Calculated properties

With DFT-PBEsol, we obtain for BaCaZr2O6 (barium calcium zirconium oxide) in P4/mmm (started as P4/mmm (form 2)) an energy relative to the P4/mmm (form 1) phase of -4.54 meV per atom.